ZnTe, Co substitutional on Zn (Co$_{\mathrm{Zn}}$), net magnetization 3 μB (q = 0), 2 μB (q = -1) / r2SCAN / configuration coordinate displacement ΔQ for the 0/-1 transition 2.77 amu^½ Å / maximum atomic displacement between charge states 0 and -1 0.14 Å